{"compound": "Ni12SnGe3", "space_group": "P4/mmm", "method": "r2SCAN", "heat of formation [eV/atom]": -0.21}
{"compound": "NH4FeS2O8", "space_group": "R3", "method": "r2SCAN+U+rVV10", "heat of formation [eV/atom]": -1.30}
{"compound": "Sn2Rh4Sr", "space_group": "P42/mnm", "method": "r2SCAN", "heat of formation [eV/atom]": -0.46}
{"compound": "C19H14N2", "space_group": "P-1", "method": "r2SCAN+rVV10", "heat of formation [eV/atom]": 0.03}
{"compound": "BaSrAg2In2", "space_group": "P-3m1", "method": "r2SCAN", "heat of formation [eV/atom]": -0.39}
{"compound": "AgSe2", "space_group": "Pa-3", "method": "r2SCAN", "heat of formation [eV/atom]": -0.09}
{"compound": "RhGd", "space_group": "Pm-3m", "method": "r2SCAN", "heat of formation [eV/atom]": -0.78, "experimental value": "formation enthalpy = -140 kJ/mol (298 K, high temperature calorimetry)"}
{"compound": "Li3ZnGa", "space_group": "P21/m", "method": "r2SCAN", "heat of formation [eV/atom]": -0.27}
{"compound": "AuK4ICl2", "space_group": "P2/m", "method": "r2SCAN+rVV10", "heat of formation [eV/atom]": -1.58}
{"compound": "UCrCsO6", "space_group": "P21/c", "method": "r2SCAN+U", "heat of formation [eV/atom]": -2.63}
{"compound": "ZrFr2Te3", "space_group": "Cmcm", "method": "r2SCAN+rVV10", "heat of formation [eV/atom]": -1.23}
{"compound": "Y2TeSeS", "space_group": "C2/m", "method": "r2SCAN+rVV10", "heat of formation [eV/atom]": -2.00}
{"compound": "PtMoZr2", "space_group": "P4/mmm", "method": "r2SCAN", "heat of formation [eV/atom]": -0.62}
{"compound": "Ga3W2V4C3", "space_group": "C2/c", "method": "r2SCAN", "heat of formation [eV/atom]": -0.40}
{"compound": "C9H7NO", "space_group": "P21/c", "method": "r2SCAN+rVV10", "heat of formation [eV/atom]": -0.05}
{"compound": "La4CNF2", "space_group": "P2/m", "method": "r2SCAN", "heat of formation [eV/atom]": -1.98}